crystal, symmetry, method, result
Fe4Rh15Ir, P4/mmm, DFT-r2SCAN, DOS at EF with SOC 0.89 per eV per atom; cohesive energy per atom with spin-orbit coupling (SOC) 5.27 eV/atom
Ti6AuSb2, P-62m, DFT-r2SCAN, DOS at EF with SOC 0.74 per eV per atom
Au3GeBi, Imma, DFT-r2SCAN, DOS at EF with SOC 0.34 per eV per atom
CsNaAu, I4/mmm, DFT-r2SCAN, DOS at EF with SOC 0.38 per eV per atom
Ca3Tl5, Cmcm, DFT-r2SCAN, DOS at EF with SOC 0.40 per eV per atom
Ba2Cu3AmO6, P4/mmm, DFT-r2SCAN, DOS at EF with SOC 0.24 per eV per atom
Zr3AuAl3, Cmcm, DFT-r2SCAN, DOS at EF with SOC 0.54 per eV per atom
Ca12Au6Al, Im-3, DFT-r2SCAN, DOS at EF with SOC 0.65 per eV per atom
LaIr6Ge3Si, P-6m2, DFT-r2SCAN, DOS at EF with SOC 0.35 per eV per atom
CdSnBi2, I-42d, r2SCAN+rVV10, DOS at EF with SOC 0.12 per eV per atom
Sr2Pt2Zn15, R-3m, DFT-r2SCAN, DOS at EF with SOC 0.26 per eV per atom
La6CuAu5, Immm, DFT-r2SCAN, DOS at EF with SOC 0.79 per eV per atom